First-principles data

Crystal & Symmetry & Theory & Remark & B0 [GPa] & experiment \\
\hline
orthorhombic CsRbS3 (cesium rubidium sulfide) & #36 & DFT-PBEsol & - & 15 & - \\
rhombohedral ClF3Sr2 & #160 & DFT-PBE & - & 38 & - \\
hexagonal GePd12Si3Zr2 & #174 & PET-OMAD-S (machine-learned potential) & - & 182 & - \\
Co2As & Pnma & PET-OMat-S (machine-learned potential) & - & 142 & - \\
hexagonal Al4AsB4N4P3 & #187 & MACE-MPA-0+D3(BJ) (machine-learned potential) & doubtful: it relaxed to a cell whose proportions differ from the given one's by over 8% & 121 & - \\
rhombohedral AsGa5N2P2 & #160 & PET-OMAD-S (machine-learned potential) & - & 97 & - \\
triclinic Br5Cl5CsRbSn4 & #1 & DFT-PBEsol & - & 18 & - \\
monoclinic CoHfNi3Si4Zr & #3 & SevenNet-l3i5 (machine-learned potential) & - & 192 & - \\
Sc2InAlN4 & C2/m & DFT-PBE & - & 193 & - \\
tetragonal RuNiSi2 (ruthenium nickel silicide) & #123 & PET-OMat-S (machine-learned potential) & - & 208 & - \\
In2PAs & P3m1 & GFN1-xTB (tight binding) & - & 61 & - \\
ZnAlInSe4 & I-4 & DFT-PBE & - & 34 & - \\
monoclinic Cd2Hg5Mg3S8SeTe & #6 & MACE-MPA-0 (machine-learned potential) & - & 45 & - \\
tetragonal LuCoMnSi2 (lutetium cobalt manganese silicide) & #119 & DFT-PBE & - & 139 & - \\
orthorhombic AlAs4In5P2 & #25 & DFT-PBEsol & - & 62 & - \\
tetragonal YSc2In2N5 (yttrium scandium indium nitride) & #107 & DFT-PBEsol & - & 183 & - \\
cubic ordered Sn0.625Si0.375 & #215 & DFT-PBE & - & 49 & - \\
Ti3VMn4B4 & Amm2 & SevenNet-l3i5 (machine-learned potential) & - & 269 & - \\
NaLiPtH4 & I-4m2 & DFT-PBE & - & 27 & - \\
orthorhombic CsRbSe3 (cesium rubidium selenide) & #36 & MACE-MPA-0 (machine-learned potential) & - & 11 & - \\
cubic SrTiO3 & Pm-3m & DFT (LDA) & - & 203 & bulk modulus 174.1 GPa (adiabatic) \\
cubic Mn6MgInC2 (manganese magnesium indium carbide) & #225 & DFT-PBEsol & doubtful & 175 & - \\
tetragonal P2SSe2Y4 & #111 & PET-MAD-S 1.6 (machine-learned potential) & - & 50 & - \\
hexagonal Be9Mg2Ga intermetallic & #189 & PET-OMAD-S (machine-learned potential) & - & 88 & - \\